DFT results

interstitial F at the (101) twin boundary in NiSi with the MnP structure (most stable interstitial site that displaces no host atom, one solute atom per 1.01 nm²) was studied in r2SCAN (remark: not checked against measurements), where its interstitial segregation energy with respect to bulk NiSi (negative if segregation is exothermic) equals -1.92 eV.